| compound | case | method | remark | result |
|---|---|---|---|---|
| pristine monoclinic HfO2(-111) | surface Hf atom (bonded to 6 O, and to N of the adsorbate; 1.3 Å below the adsorbate-free surface's top heavy atom; one of 2 alike) beside the adsorbed product of the step SiMe3(NMe2) → SiMe3* + NMe2*, coverage 0.76 per nm² | HSE06 ΔSCF on r2SCAN+rVV10 geometries | its lab check passed, but had no case like this; the product may have lower forms; less sure for a transition metal in a compound | ΔBE(Hf 4f7/2) vs. the substrate peak -0.09 eV |
| (101) surface of α-cristobalite SiO2 with a single-silanol density of 4.9 nm⁻² | Hf atom (in C9H17HfN2O3; bonded to 2 N and C, and to 2 O of the surface) of the adsorbed product of the step O-Hf(C5H5)(NMe2)2* + O3 → O-Hf(NMe2)2(C5H5O3)* (earlier: HfCp(NMe2)3 binds at O-H and loses NMe2 as HNMe2), coverage 0.61 per nm² | HSE06 ΔSCF on r2SCAN+rVV10 geometries | not checked against measurements; the product may have lower forms; less sure for a transition metal in a compound | Hf 4f7/2 core-level shift relative to Hf bonded to 3 N and 5 C in gas-phase HfCp(NMe2)3 1.07 eV |